## SrAg2SiS4 in I222, orthorhombic
DFT-r2SCAN results
reciprocal of the direction-averaged inverse hole effective mass: 0.426 m₀
G_VRH: 19.63 GPa
aggregate Young's modulus Y (VRH): 52.23 GPa
Hill-averaged Poisson ratio: 0.330
longitudinal wave speed cL in a polycrystal: 4.226 km/s

## Ga3In2As4Sb in Cm
DFT-r2SCAN results
reciprocal of the direction-averaged inverse hole effective mass: 0.056 m₀